Simulation summary

Within ωB97M-V//r2SCAN+rVV10, ZnEt2 adsorbed on fluorinated β-Ga2O3(010), with 2.9 terminal F and 8.7 bridging F per nm² (coverage 0.73 per nm², intact) (remark: not checked against measurements; the surface is metastable, as it has a lower form; at best metastable, as a reacted form is lower in r2SCAN+rVV10; a bond of the surface opens) is found to have an adsorption energy (negative if bound) of -1.46 eV. Within rev-vdW-DF2, atomic chlorine on the nickel/silicon-terminated (111) face of NiSi precovered with silicon at 13.0 atoms/nm² (surface cell area 1.16 nm²) (remark: this method missed its lab check on clean surfaces) is found to have an adsorption energy (negative if bound) of -3.64 eV and a change in adsorption energy from the clean surface (positive if weaker) of 0.19 eV. O$_{3}$* on Ru(0001) at an acac precoverage of 1.9 nm⁻² (1.59 nm² cell, acac: acetylacetonate) was studied in rev-vdW-DF2 (remark: this method missed its lab check on clean surfaces; includes a transfer of charge that depends on the cell, and is probably overstated; an adsorbed state may be short-lived; only a state on top of the layer, and a chemisorbed one may have been missed; it may split as it lands), where its adsorption energy (negative if bound) equals -0.62 eV. Within RPBE-D3//r2SCAN+rVV10, TiCl4 adsorbed on fluorinated α-Al2O3(1-102), with 8.2 terminal F and 8.2 bridging F per nm² (coverage 0.82 per nm², intact) (remark: not checked against measurements; the surface is metastable, as it has a lower form; at best metastable, as a reacted form is lower in r2SCAN+rVV10; a bond of the surface opens) is found to have an adsorption energy (negative if bound) of -1.05 eV. Within r2SCAN+rVV10, SiF$_{4}$ adsorbed on TiN(111) terminated by a complete O layer on the sites of the next N layer (intact molecule, surface coverage 1.08 nm^-2) (remark: not checked against measurements; an idealized termination) is found to have an adsorption energy (negative if bound) of -0.33 eV. atomic H adsorbed on hydroxylated monoclinic HfO2(-111), with 2.3 terminal OH and 2.3 bridging OH per nm² (areal density of adsorbates: 0.76 nm⁻²) was studied in RPBE-D3//r2SCAN+rVV10 (remark: not checked against measurements; a bond of the surface opens), where its adsorption energy (negative if bound) equals -0.66 eV and its adsorption energy (against half a free H2 molecule) equals 1.63 eV. Within rev-vdW-DF2//r2SCAN+rVV10, W(CO)$_{6}$ on the (0001) face of low-quartz SiO$_{2}$ bearing 9.7 geminal silanol groups per nm² (intact molecule, surface coverage 0.70 nm^-2) (remark: the same calculation in r2SCAN+rVV10 missed its lab check) is found to have an adsorption energy (negative if bound) of -0.44 eV. AlMe2(OiPr) adsorbed on β-Si3N4(0001) with 6.0 OH and 6.0 NH per nm² (intact molecule, surface coverage 0.67 nm^-2) was studied in RPBE-D3//r2SCAN+rVV10 (remark: not checked against measurements; counts from the monomer, though the vapour can be largely dimers; the surface is metastable, as it has a lower form), where its adsorption energy (negative if bound) equals -1.42 eV. Si(OEt)4 adsorbed on bare Ir(111) (intact molecule, surface coverage 0.98 nm^-2) was studied in rev-vdW-DF2 (remark: the same calculation in r2SCAN+rVV10 missed its lab check), where its adsorption energy (negative if bound) equals -1.25 eV. SiBrCl3 adsorbed on Si-terminated TiSi(210) (axes b < c < a) was studied in optB88-vdW//rev-vdW-DF2 (remark: the same calculation in rev-vdW-DF2 missed its lab check), where its adsorption energy (negative if bound) equals -0.76 eV and its formation energy (against HCl(g), SiH4(g), HBr(g) and H2(g)) equals -3.97 eV. SiH$_{2}$Cl$_{2}$ adsorbed on the clean C54 TiSi$_{2}$(001) surface (intact molecule, surface coverage 0.64 nm^-2) was studied in r2SCAN+rVV10 (remark: not checked against measurements; the thin slab distorts; the surface is metastable, as it has a lower form; at best metastable, as a reacted form is lower in r2SCAN+rVV10), where its adsorption energy (negative if bound) equals -1.30 eV. pyridine adsorbed on Ge(100)-(2×1), with one H on each dimer atom (coverage 0.78 per nm², intact) was studied in ωB97M-V//r2SCAN+rVV10 (remark: not checked against measurements), where its adsorption energy (negative if bound) equals -0.36 eV. hexafluorobutadiene adsorbed on Si(100)-(2×1), with one Cl on each dimer atom (intact molecule, surface coverage 0.85 nm^-2) was studied in r2SCAN+rVV10 (remark: not checked against measurements), where its adsorption energy (negative if bound) equals -0.34 eV. Within rev-vdW-DF2//r2SCAN+rVV10, MeOH adsorbed on fluorinated anatase TiO2(101), with 5.2 terminal F and 5.2 bridging F per nm² (intact molecule, surface coverage 0.86 nm^-2) (remark: not checked against measurements) is found to have an adsorption energy (negative if bound) of -0.46 eV. Within optB88-vdW//rev-vdW-DF2, MoH2Cp2 adsorbed on Mo(110) precovered with 1.7 (Cp) per nm² (surface cell area 1.75 nm²) (remark: the same calculation in rev-vdW-DF2 missed its lab check on clean surfaces) is found to have an adsorption energy (negative if bound) of -4.00 eV. Within rev-vdW-DF2//r2SCAN+rVV10, SiCl$_{4}$ on AlN(10-10) with NH$_{2}$ on all top Al sites and H on all top N sites, one per site (intact molecule, surface coverage 1.08 nm^-2) (remark: not checked against measurements) is found to have an adsorption energy (negative if bound) of -0.85 eV. Within r2SCAN+rVV10//rev-vdW-DF2, single-atom I adsorbate on the Si termination of tetragonal WSi$_{2}$(112) (remark: the same calculation in rev-vdW-DF2 missed its lab check) is found to have an adsorption energy (negative if bound) of -2.84 eV and a formation energy (against HI(g) and H2(g)) of -1.75 eV. Within optB88-vdW//rev-vdW-DF2, N$_{2}$* on NH-precovered Rh(111), 7.9 NH nm⁻² (surface cell area 1.01 nm²) (remark: the same calculation in rev-vdW-DF2 missed its lab check on clean surfaces) is found to have an adsorption energy (negative if bound) of -0.24 eV and a change in adsorption energy from the clean surface (positive if weaker) of 0.39 eV. Within ωB97M-V//r2SCAN+rVV10, atomic N adsorbed on hydroxylated bixbyite Y2O3(111), with 3.1 bridging OH per nm² (coverage 0.52 per nm²) (remark: not checked against measurements; a bond of the surface opens) is found to have an adsorption energy (negative if bound) of -1.85 eV and an adsorption energy (against half a free N2 molecule) of 3.16 eV. Within vdW-DF2, SiH$_{2}$ on clean RuAl(110) (intact molecule, surface coverage 1.00 nm^-2) (remark: the same calculation in r2SCAN+rVV10 missed its lab check; at best metastable, as a reacted form is lower in r2SCAN+rVV10) is found to have an adsorption energy (negative if bound) of -3.02 eV. Within vdW-DF2, WF$_{6}$ over a complete fcc-hollow H adlayer on Co(0001) (intact molecule, surface coverage 1.19 nm^-2) (remark: not checked against measurements) is found to have an adsorption energy (negative if bound) of -0.37 eV. HiPr-amd adsorbed on Al-terminated θ-CuAl2(001) (HiPr-amd: N,N'-diisopropylacetamidine) was studied in rev-vdW-DF2 (remark: this method missed its lab check), where its adsorption energy (negative if bound) equals -1.85 eV and its formation energy (against CH4(g), NH3(g) and H2(g)) equals 4.84 eV. surface-bound HF on silicon-terminated Mo$_{5}$Si$_{3}$(110) was studied in rev-vdW-DF2 (remark: this method missed its lab check), where its adsorption energy (negative if bound) equals -0.21 eV. SiF$_{2}$ adsorbed on the Co/Si termination of CoSi$_{2}$(110) was studied in rev-vdW-DF2 (remark: this method missed its lab check), where its adsorption energy (negative if bound) equals -1.94 eV and its formation energy (against HF(g), SiH4(g) and H2(g)) equals -3.03 eV. Within rev-vdW-DF2//r2SCAN+rVV10, SiH3(NMe2) adsorbed on bare MgO(100) (intact molecule, surface coverage 0.71 nm^-2) (remark: not checked against measurements) is found to have an adsorption energy (negative if bound) of -0.86 eV. SiH2Br2 adsorbed on Si-terminated NbSi2(10-12) was studied in RPBE//rev-vdW-DF2 (remark: the same calculation in rev-vdW-DF2 missed its lab check; some starts fell apart, so it may be short-lived), where its adsorption energy (negative if bound) equals -0.08 eV and its formation energy (against HBr(g), SiH4(g) and H2(g)) equals -1.46 eV. SiH(NMe2)3 adsorbed on amorphous InGaZnO4 with 6.9 OH per nm² (coverage 0.86 per nm², intact) was studied in r2SCAN+rVV10 (remark: not checked against measurements; one small patch, and a learned potential made the glass; the surface is metastable, as it has a lower form; at best metastable, as a reacted form is lower in r2SCAN+rVV10), where its adsorption energy (negative if bound) equals -1.23 eV. Within RPBE-D3//r2SCAN+rVV10, SiH$_{4}$ adsorbate on dimerized Si$_{0.5}$Ge$_{0.5}$(100), 2×1 reconstruction, every dimer atom carrying exactly one H (intact molecule, surface coverage 0.82 nm^-2) (remark: not checked against measurements; one random arrangement of the alloy) is found to have an adsorption energy (negative if bound) of -0.20 eV. Within RPBE-D3//r2SCAN+rVV10, fluorinated wz-ZnO(10-10) (11.9 F/nm²) with adsorbed Cl$_{2}$ (intact molecule, surface coverage 0.75 nm^-2) (remark: not checked against measurements; the surface is metastable, as it has a lower form) is found to have an adsorption energy (negative if bound) of -0.15 eV. (bis(trimethylsilyl)amido)diethylindium adsorbed on bare Cu(111) (coverage 0.67 per nm², intact) was studied in r2SCAN+rVV10 (remark: this method missed its lab check), where its adsorption energy (negative if bound) equals -1.77 eV.